1. YC [Cmcm], on the lattice of YB: HISS computed band gap 0.00 eV
2. Sr2BiAsO2Te3 [Cm]: HSE12s computed band gap 1.10 eV
3. RuAg3Co2 [P3m1], with the lattice vectors of RuNi3Co2: mTASK computed band gap 0.00 eV
4. Zn5Cu [P4/mmm], on the lattice of Ag5Cu: HSE06 computed band gap 0.00 eV
5. CN2OSe2 [P2_12_12_1], pressurized to 2 GPa: sX-LDA computed band gap 1.10 eV
6. CuNbO3 [C2/m], +0.5% strain applied along the [001] axis: HSE06 computed band gap 2.24 eV; vs measured: unstrained CuNbO3 (C2/m): band gap = 2.0 eV (approximate value)
7. Sc2GeAt2 [R-3m], -2% biaxial strain in the (0001) plane: r²SCAN+D3(BJ) computed band gap 0.00 eV
8. VSn2TaTe7Se [Pm], at 4 GPa: r²SCAN+D3(BJ) computed band gap 0.00 eV
9. Ca2La2Pd2CuAg [Cm], pressurized to 0.5 GPa: HSE12s+SOC computed band gap 0.00 eV
10. B-ditantalum pentoxide, -3% strain applied along the [100] axis: PBEsol computed band gap 3.27 eV; vs measured: unstrained Ta2O5 (phase not stated): band gap = 4.2 eV (300 K)
11. Ag3ZrF7 [R3m]: HSE06 computed band gap 3.29 eV
12. SrCd5Bi4 [P-3m1], +1% uniaxial strain along [11-20], other dimensions held: HSE06 computed band gap 0.00 eV
13. CsAuO [I4/mmm]: optB88-vdW computed band gap 1.42 eV
14. rhenium triboride (ReB3) [R-3m], biaxially strained by +3% in the (0001) plane: SCAN+rVV10 computed band gap 0.00 eV
15. Pt2Zn4GaSi [P-6m2]: r2SCAN computed band gap 0.00 eV
16. TiPd2O6 [P-31m]: vdW-DF computed band gap 0.64 eV
17. Co5NiO8 [F-43m]: PBEsol (remark: doubtful: the cell isn't fully relaxed) computed band gap 0.00 eV
18. NbTiCo10 [P312], pressurized to 1.5 GPa: PBEsol computed band gap 0.00 eV
19. HfTiNbPb [P4mm]: HSE12 computed band gap 0.00 eV
20. Tl2Te5 [C2/m]: PBEsol computed band gap 0.00 eV
21. zinc nitride fluoride (Zn2NF) [I4_1/amd]: LDA computed band gap 0.31 eV; vs measured: Zn2NF (phase not stated): band gap = 2.8 eV
22. CrCo5Cu2 [I4/mmm]: PBEsol (remark: doubtful) computed band gap 0.00 eV
23. Y3MnAl3SiGe [P-6], moments aligned ferromagnetically: HISS computed band gap 0.00 eV
24. MnReIr8 [P4/m], spins up-up-down: PBEsol computed band gap 0.00 eV
25. Ta2V3W [R-3m], +1% biaxial strain in the (11-20) plane: HISS+SOC computed band gap 0.00 eV
26. HfCrRuAl [F-43m], biaxially strained by +2.4% in the (111) plane: r2SCAN computed band gap 0.00 eV
27. HgZn3S3Te [P3m1]: HSE06 computed band gap 0.75 eV
28. MnFe2Ga [P4/mmm]: r2SCAN (remark: not the ground state) computed band gap 0.00 eV
29. ordered ZnSe0.125Te0.875 [Pmm2], strained +2.4% in shear between [100] and [001]: GLLB-SC computed band gap 1.62 eV
30. Mn2Co3Au3 [Pmmm]: HSE06 (remark: doubtful: it relaxed to a cell whose proportions differ from the given one's by over 8%) computed band gap 0.00 eV
31. Hf2GaC [R3m], at 2 GPa: HSE06 computed band gap 0.00 eV
32. SrCuPb [P6_3/mmc]: HSEsol (remark: doubtful: it relaxed to a cell whose proportions differ from the given one's by over 8%) computed band gap 0.00 eV